## Co2La2Mg(100) slab (space group P4/mbm), 10.9 Å thin film
PET-OMat-S (machine-learned potential) results
surface energy: 0.65 J/m²

## ClI2Li3(100) slab (space group Imm2), 8.6 Å thin film
revTPSS results
remark: doubtful: it includes the strain energy of another functional's geometry
surface energy: 0.12 J/m²

## Ti6GaN (space group R-3), (11-20) surface, 7.7 Å film
DFT (PBEsol) results
surface energy: 2.30 J/m²

## Rh2ScSi2(100) slab (space group I4/mmm), 7.9 Å thin film
BLYP results
remark: doubtful: it includes the strain energy of another functional's geometry
surface energy: 1.40 J/m²

## AuPtTi(110) slab (space group I4mm), 7.1 Å thin film
HISS+SOC results
remark: doubtful: it includes the strain energy of another functional's geometry
surface energy: 1.72 J/m²

## Na2Se3Zr(010) slab (space group C2/m), 17.9 Å thin film
MACE-MPA-0+D3(BJ) (machine-learned potential) results
surface energy: 0.89 J/m²

## CuO4S(101) slab (space group P-42c), 3.9 Å thin film
DFT (PBEsol) results
surface energy: 0.14 J/m²

## Y3PtGa3Sn2 (space group P-62m), (10-10) surface, 18.8 Å film
SG4 results
remark: doubtful: it includes the strain energy of another functional's geometry
surface energy: 0.91 J/m²

## Sr2Au (space group Pnnm), (001) surface, 9.0 Å film
DFT (PBEsol) results
surface energy: 0.56 J/m²

## In2Pt(311) slab (space group Fm-3m), 7.7 Å thin film
r2SCAN+SOC results
remark: doubtful: it includes the strain energy of another functional's geometry
surface energy: 1.20 J/m²

## HgGaSbTe (space group R3m), (11-20) surface, 11.1 Å film
MS0 results
remark: doubtful: it includes the strain energy of another functional's geometry
surface energy: 0.32 J/m²

## In3TiZr4(100) slab (space group I4/mmm), 6.5 Å thin film
DFT-LDA results
remark: doubtful: it includes the strain energy of another functional's geometry
surface energy: 1.69 J/m²